{"formula": "BaAu2InSn", "sg": "P4/nmm", "xc": "DFT (r2SCAN)", "unit-cell edge length a [Å]": 4.980, "unit-cell parameter c [Å]": 10.72, "density [g/cm³]": 9.554, "⟨d_NN⟩ [Å]": 2.955, "closest atom–atom distance [Å]": 2.759}
{"formula": "Ga8NP7", "sg": "R3", "xc": "DFT (r2SCAN)", "unit-cell edge length a [Å]": 9.238, "unit-cell parameter c [Å]": 11.40}
{"formula": "LaCoAl", "sg": "C2/m", "xc": "DFT (r2SCAN)", "unit-cell edge length a [Å]": 11.39, "length of lattice vector b [Å]": 4.482, "unit-cell parameter c [Å]": 4.939, "density [g/cm³]": 6.167, "⟨d_NN⟩ [Å]": 2.488, "conventional unit-cell parameter β [°]": 106.1}
{"formula": "CdI2-type SnSe2", "case": "vanadium-on-Sn substitution, 11.1% V", "xc": "r2SCAN+D3(BJ)", "unit-cell edge length a [Å]": 3.814, "unit-cell parameter c [Å]": 6.080, "average distance from the dopant site to its 6 nearest neighbors [Å]": 2.568, "volumetric strain based on volume per atom [%]": -2.836}
{"formula": "V5P3", "sg": "P63/mcm", "case": "C substituting for P, 1 in 12", "xc": "DFT (r2SCAN)", "unit-cell edge length a [Å]": 6.863, "unit-cell parameter c [Å]": 4.770, "average distance from the dopant site to its 11 nearest neighbors [Å]": 2.452, "volumetric strain based on volume per atom [%]": -1.796}
{"formula": "Eu2OI2", "sg": "Ibam", "case": "Cl substituting for O, 1 in 6", "xc": "DFT (PBEsol)", "unit-cell edge length a [Å]": 7.302, "length of lattice vector b [Å]": 12.44, "unit-cell parameter c [Å]": 6.494, "average distance from the dopant site to its 4 nearest neighbors [Å]": 2.832, "volumetric strain based on volume per atom [%]": 3.109}
{"formula": "NaNbS6", "sg": "Cc", "xc": "hybrid DFT (HSE06)", "unit-cell edge length a [Å]": 7.632, "length of lattice vector b [Å]": 12.99, "unit-cell parameter c [Å]": 7.174}
{"formula": "SmTl9Te6", "sg": "I4/m", "case": "Sb_Te (10-fold site), 16.7% Sb", "xc": "DFT (PBEsol)", "unit-cell edge length a [Å]": 8.620, "unit-cell parameter c [Å]": 13.22, "average distance from the dopant site to its 10 nearest neighbors [Å]": 3.436, "volumetric strain based on volume per atom [%]": -1.808}